BaInSn (space group P3m1, #156); r2SCAN; interband contribution to ε2 at 0.5 eV: 1.5; interband contribution to ε2 at 0.75 eV: 6.9; interband contribution to ε2 at 1 eV: 7.1; interband contribution to ε2 at 1.25 eV: 9.4; interband contribution to ε2 at 1.5 eV: 20; interband contribution to ε2 at 2 eV: 15
CaRh4Ga6 (space group P-6m2, #187); r2SCAN; interband contribution to ε2 at 0.5 eV: 76; interband contribution to ε2 at 0.75 eV: 62; interband contribution to ε2 at 1 eV: 67; interband contribution to ε2 at 1.25 eV: 43; interband contribution to ε2 at 1.5 eV: 26; interband contribution to ε2 at 2 eV: 18